Benchmark for Li2PbGeS4 (I-42m)

Lattice constant c: calculated: r²SCAN+D4 7.814 Å; HSE06+D3 7.62 Å; PBE0 7.849 Å; LDA 7.593 Å; vdW-DF-cx 7.687 Å; GGA-PBEsol 7.677 Å; HSE 7.867 Å; r²SCAN+rVV10 7.777 Å; rev-vdW-DF2 7.832 Å; SCAN 7.877 Å; r²SCAN0 7.82 Å; GGA-PBE 7.986 Å; r²SCAN 7.871 Å; r²SCAN+D3 7.77 Å | expt.: 7.76 Å (tetragonal, 173 K)